MoWO6 [P4mm], neutral O self-interstitial, 32-atom cell by HSE06@PBE => theoretical largest E_g near the Fermi energy 2.330 eV, theoretical HOMO-LUMO gap 2.330 eV, net spin magnetic moment per cell 2 Bohr magnetons, max. atomic spin moment m_s 1.049 Bohr magnetons
ScAlN2 [R-3m], neutral Al vacancy, 28-atom cell by mBJ => theoretical largest E_g near the Fermi energy 1.328 eV, theoretical HOMO-LUMO gap 0.000 eV
Al14GeP12As3 [Cm] by rSCAN => theoretical largest E_g near the Fermi energy 1.224 eV, theoretical HOMO-LUMO gap 0.000 eV
Li2ZnCl4 [I41/amd] by mBJ => theoretical largest E_g near the Fermi energy 6.298 eV, theoretical HOMO-LUMO gap 6.298 eV